When Co₂₈Al in I4̄3m is calculated with r2SCAN, the volume is 10.9 Å³/atom.
We ran PBEsol on Co₂Te₃O₈ in C2/c and found that its volume is 13.9 Å³/atom.
When Sr₃Co(CN)₃ in P6₃/m is calculated with r2SCAN, the volume is 17.6 Å³/atom.
When Y₃ThSb₄ in Cmmm is calculated with r²SCAN+rVV10, the volume is 30.2 Å³/atom.